First-principles data

Crystal, Symmetry, Functional, ε′(633 nm), ε″(633 nm)
LaPdGe, "P-6m2, No. 187", r²SCAN, -0.56, 11
Ti3W, "P21/m, No. 11", r²SCAN, 0.50, 20
Ta4CoZn, "P4/mcc, No. 124", r²SCAN, 0.25, 27
La4Pt2Cu5, "P2/m, No. 10", r²SCAN, -3.8, 13